Simulation summary

| Compound | Symmetry | Method | Width of the hyperbolic region [eV] | Average interband contribution to Im(ε) in the 800–2500 nm range |
|---|---|---|---|---|
| Ni5RuAl6 | Cmmm | r²SCAN | 0.00 | 31 |
| In5Bi | C2/m | r²SCAN | 0.00 | 58 |
| Ca3Rh2As4 | C2/m | r²SCAN | 0.02 | 28 |
| Sc4Pt3 | R-3m | r²SCAN | 0.00 | 37 |
| Sc6PtP2Se3 | C2/m | r²SCAN | 0.00 | 20 |
| Zr4RuCu3 | P4/mmm | r²SCAN | 0.00 | 40 |
| Ca4Pt3Au | P4/mmm | r²SCAN | 0.00 | 30 |
| TiNb2Mo6 | P-1 | r²SCAN | 0.00 | 51 |
| Ba2ScPd4Sb3 | P-4m2 | r²SCAN | 0.00 | 23 |
| ZrIr5 | Cmmm | r²SCAN | 0.00 | 61 |
| Mg2Ga13 | R-3m | r²SCAN | 0.00 | 73 |
| BaRhAuSb2 | P4/nmm | r2SCAN+rVV10 | 0.00 | 22 |